## V_O+NH near the interface of amorphous HfO2 on amorphous In2O3, in the amorphous In2O3, 1.3 Å away from interface 1
r2SCAN results
remark: one site in one model; one charge is only metastable; the glass itself may hold the carrier; the passivant doesn't stay bonded at the defect; the defect moves or rebonds away from this site; an unsure charge correction; its depth differs with its charge; the same calculation in HSE06 missed its lab check
+5/0 CTL referenced to the VBM of amorphous In2O3: 1.23 eV